First-principles data

formula	space group	case	method	result
Co7Rh	P-6m2	point defect Al_Co (site 1 of 3), sublattice concentration 1/21	DFT (PBEsol)	unit-cell parameter a 5.004 Å; c lattice constant 4.039 Å; ⟨d_NN⟩ (dopant site, 12-fold coordination) 2.528 Å; change in cell volume per atom 0.607 %
BiCa8Sb5	I-4	point defect Al_Sb (site 1 of 2), sublattice concentration 1/10	DFT (r2SCAN)	unit-cell parameter a 9.562 Å; c lattice constant 9.461 Å; ⟨d_NN⟩ (dopant site, 8-fold coordination) 3.499 Å; change in cell volume per atom 0.831 %
Hg3AsS4Br	P63mc	point defect Tl_Hg, sublattice concentration 1/12	DFT (r2SCAN)	unit-cell parameter a 7.527 Å; c lattice constant 9.614 Å; ⟨d_NN⟩ (dopant site, 3-fold coordination) 2.769 Å; change in cell volume per atom 0.793 %
Ca3RhZn3	P-1	Sr substituting for Ca (8-fold site), 1 in 12	DFT (PBEsol)	unit-cell parameter a 4.159 Å; b-axis length 5.753 Å; c lattice constant 14.57 Å; ⟨d_NN⟩ (dopant site, 8-fold coordination) 3.183 Å; change in cell volume per atom 1.157 %
MgHgSn2P4	I-4	Ge substituting for P, 1 in 16	DFT (r2SCAN)	unit-cell parameter a 5.903 Å; c lattice constant 11.67 Å; ⟨d_NN⟩ (dopant site, 4-fold coordination) 2.623 Å; change in cell volume per atom 0.808 %
TiHf2Mg2	I4/mmm	point defect Li_Mg, sublattice concentration 1/10	DFT (r2SCAN)	unit-cell parameter a 3.019 Å; c lattice constant 23.18 Å; ⟨d_NN⟩ (dopant site, 12-fold coordination) 3.170 Å; change in cell volume per atom -0.486 %
SnAlGa5	P4/mmm	-	DFT (r2SCAN)	unit-cell parameter a 4.066 Å; c lattice constant 8.324 Å
Mo3S3Se2Te	P3m1	point defect As_Te, sublattice concentration 1/4	r2SCAN+D3(BJ)	unit-cell parameter a 3.269 Å; c lattice constant 19.04 Å; ⟨d_NN⟩ (dopant site, 3-fold coordination) 2.553 Å; change in cell volume per atom -1.333 %